crystal & space group & case & method & remark & ΔE$_{f}$ [eV per atom] & measured \\
\hline
Al$_{6}$PAs$_{2}$Sb$_{3}$ & Pm & - & DFT-PBE & doubtful: it includes the strain energy of another functional's geometry & -0.30 & - \\
Nb2O5 & I4/mmm & - & WC & doubtful: it includes the strain energy of another functional's geometry & -2.60 & Nb2O5 (phase not stated): formation enthalpy = -1900 kJ/mol (298 K) \\
AlB$_{2}$N$_{2}$P & P3m1 & - & DFT-r2SCAN & - & -0.73 & - \\
VHgNa$_{4}$O$_{5}$ & Cmcm & - & PBE+U & - & -1.76 & - \\
tin dioxide & - & 2D sheet & DFT-PBE & - & -1.46 & - \\
FeHI & P63/mmc & - & DFT-PBE & not the ground state & 0.28 & - \\
B4N3P & Pmm2 & - & r2SCAN+D3(BJ) & doubtful: it includes the strain energy of another functional's geometry & -0.61 & - \\
ordered In$_{0.625}$Al$_{0.375}$P & R3m & R3m order with 38% unlike pairs & SevenNet-0 (machine-learned potential) & - & -0.35 & - \\
niobium nitride & P6$_{3}$mc & - & revPBE & doubtful: it includes the strain energy of another functional's geometry & -0.66 & NbN (ε, hexagonal, P63/mmc): formation enthalpy = -234 kJ/mol, or -1.21 eV/atom \\
CoPtSe$_{2}$ & R$\bar{3}$m & - & rSCAN & doubtful: it includes the strain energy of another functional's geometry & -0.11 & - \\
TaBiSn$_{2}$O$_{6}$ & Amm2 & - & DFT-PBEsol & - & -1.74 & - \\
InAlO3 & I4/mcm & - & SCAN & doubtful: it includes the strain energy of another functional's geometry & -2.44 & - \\
ScGa$_{2}$B$_{3}$N$_{6}$ & P3m1 & - & WC & doubtful: it includes the strain energy of another functional's geometry & -0.57 & - \\
PbZnS2 & R-3m & - & rev-vdW-DF2 & - & -0.56 & - \\
Ni$_{3}$Pt$_{5}$Ge$_{2}$Si$_{6}$ & Pm & - & DFT-PBE & - & -0.55 & - \\
HfZr3O8 & Pmm2 & - & DFT-PBEsol & - & -3.57 & - \\
Pb3S2Se & P-3m1 & - & DFT-r2SCAN & doubtful: it includes the strain energy of another functional's geometry & -0.69 & - \\
NiCo$_{2}$Rh & P3m1 & - & DFT-r2SCAN & doubtful: it includes the strain energy of another functional's geometry & 0.03 & - \\
Ga$_{2}$InN$_{3}$ & Imm2 & - & rev-vdW-DF2 & - & -0.37 & - \\
TiZr$_{2}$HfO$_{8}$ & I$\bar{4}$ & - & WC & doubtful: it includes the strain energy of another functional's geometry & -3.50 & - \\
VMnLiO$_{5}$ & Pmn2$_{1}$ & - & PBE+U & - & -2.04 & - \\
VPtSe2Te2 & P2/m & - & MACE-MPA-0 (machine-learned potential) & doubtful: it includes the strain energy of another functional's geometry & -0.38 & - \\
Hg$_{2}$Pb$_{2}$SSe$_{3}$ & Pm & - & r2SCAN+rVV10 & doubtful: it includes the strain energy of another functional's geometry & -0.40 & - \\
NbTi & R$\bar{3}$m & - & DFT (LDA) & doubtful: it includes the strain energy of another functional's geometry & 0.19 & - \\